compound & space group & system & method & result \\
\hline
zinc-blende gallium arsenide & - & V_{As}–Be_{Ga} pair, charge +2, atom: As with 1 Be at 2.21 Å and 3 Ga at 2.45 to 2.47 Å, 2.2 Å from the defect & r²SCAN & ground-state Bader charge of As -1.02 e; shift in the QTAIM atomic charge of As from its value in the defect-free crystal -0.35 e \\
4H-silicon carbide & - & Ge_{Si}–As_{Si} pair, 4H polytype, charge +1, on the Si site with 4 C at 1.88 to 1.89 Å and the Si site with 4 C at 1.89 to 1.90 Å, atom: As with 4 C at 1.91 to 1.92 Å, part of the defect & r²SCAN & ground-state Bader charge of As 1.35 e \\
zinc-blende AlAs & F-43m & Be on Al's site next to a vacancy of As, charge +2, atom: As with 1 Be at 2.21 Å and 3 Al at 2.45 to 2.48 Å, 2.2 Å from the defect & r²SCAN & ground-state Bader charge of As -2.04 e; shift in the QTAIM atomic charge of As from its value in the defect-free crystal -0.05 e \\
CuAu-I ordered InGaAs2 & P-4m2 & Ta on Ga's site, In and Ga in alternate (001) planes (the real alloy is mostly random), charge +2 & r²SCAN & average partial charge from Bader analysis of 4 arsenic atoms 2.5 Å away from the defect center -0.84 e; average partial charge from Bader analysis of 8 indium atoms 4.2 Å away from the defect center 0.71 e; average partial charge from Bader analysis of 4 gallium atoms 4.2 Å away from the defect center 0.68 e \\